formula	space group	functional	formation enthalpy [eV atom⁻¹]
HfNbC$_2$	#123	PBEsol	-0.84